First-principles data

PBEsol at r²SCAN's lattice predicts that Mg incorporated on the Ga sublattice (Mg_Ga) in β-Ga₂O₃ (-1 charge state, 6-fold coordinated Ga site, Cs symmetry) has a mean Mg–O distance (defect Mg to 3 O neighbours) of 2.014 angstrom.